Simulation summary

formula, space group, method, remark, excess enthalpy over a mechanical mixture of Pm Sn3Si3N8 and Pm Ge3Si3N8 [meV atom⁻¹]
Sn2GeSi3N8, Pm, WC, doubtful: it includes the strain energy of another functional's geometry, 18.94